cubic Ba2YPaO6 in Fm-3m, no. 225 (at 2.5 GPa) was studied in LDA, where its V/N equals 16.0 Å³ per atom.

Within r²SCAN, monoclinic ScGa3O6 in Cm, no. 8 (+3% (001) biaxial strain) (remark: doubtful) is found to have a reciprocal of the direction-averaged inverse hole effective mass of 2.588 m_0.